crystal	system	method	remark	a_iso(¹¹B) [MHz]	A_dip(¹¹B) (A∥ = A_iso + 2A_dip) [MHz]
c-boron nitride	B-on-N antisite (BN), charge +1, spin 1/2, about Cs symmetry, nucleus: B with 3 B at 1.60 to 1.73 Å, part of the defect and with the most spin	HSE06	the ground state is unsure; in a test radical the isotropic part was over 25% off the all-electron value	2.44	37.1